Simulation summary

## indium vanadate-V
DFT-PBEsol results
remark: doubtful
electron effective mass: 2.44 m_0

## TiNbN (space group P4/nmm), same cell size and shape as ZrNbN
DFT (r2SCAN) results
bulk elastic modulus: 121 GPa

## C4H12Br6O4Ta2 (space group P-1), -1.5% equibiaxial strain in (001)
DD-RSH-CAM results
calculated min. direct gap: 5.072 eV

## Zr2HfS2Se4 (space group P3m1), -0.75% equibiaxial strain in (0001)
PBEsol0 results
calculated energy band gap: 1.48 eV

## Cs2MgH4 (space group I4/mmm)
AFQMC results
atomization energy per atom: 2.128 eV per atom

## strontium peroxide (space group C2/c)
MS-B86bl results
remark: doubtful: the differences between the cells may be largely numerical noise or rounding
orientationally averaged effective hole mass (harmonic average): 1.724 m_0

## MnMoO4 (space group C2/c)
HISS results
remark: not the ground state
calculated energy band gap: 2.66 eV

## C2As2O6S2 (space group C2/c), at a pressure of 6 GPa
SevenNet-0+D3(BJ) (machine-learned potential) results
lowest zone-center optical phonon frequency (negative if imaginary): 45.59 cm⁻¹

## TiNiAgAl (space group F-43m)
EAM (force field) results
average volume per atom: 16.0 Å^3/atom

## AgInSe2 (space group Imma)
MS1 results
remark: doubtful: it includes the strain energy of another functional's geometry
ΔE vs. R-3m order: 18.21 meV/atom

## InGaB4As6 (space group Cm), uniaxial [001] strain of -1%
DFT-PBEsol results
average volume per atom: 16.8 Å^3/atom

## TaRe2Ga (space group P4/mmm)
PET-OMat-S (machine-learned potential) results
lowest zone-center optical phonon frequency (negative if imaginary): 51.32 cm⁻¹

## HgInPb (space group C2/m)
DFT-PBEsol results
density: 10.65 g/cm³
average nearest-neighbor distance ⟨d_NN⟩: 3.071 angstrom
lattice parameter a: 6.525 angstrom
unit-cell edge length b: 6.169 angstrom
c-axis lattice parameter: 8.253 angstrom
lattice parameter β (conventional cell): 101.3 degrees

## SrCaPt6Al4 (space group P6/mmm), same cell size and shape as SrCaPt6Ga4
HISS results
calculated energy band gap: 0.00 eV

## ZrMnZn3Hg (space group R3m), +2.4% uniaxial strain along [0001]
MVS results
average DOS within approximately ±0.2 eV of the Fermi level: 0.597 states/eV per atom
DOS spin polarization near E_F: -20.63 %
maximum local spin moment: 3.768 Bohr magnetons

## TaAg8 (space group I4/mmm), at a pressure of 2 GPa
DFT (r2SCAN) results
volume change: -1.696 %